We ran SevenNet-0 (machine-learned potential) on Cu2LaAsP in #107 (remark: doubtful: it relaxed to a cell whose proportions differ from the given one's by over 8%) and found that its volume is 17.7 Å³ per atom. We ran r2SCAN meta-GGA on half-Heusler SnPdTi in #216 and found that its formation energy is -0.64 eV per atom.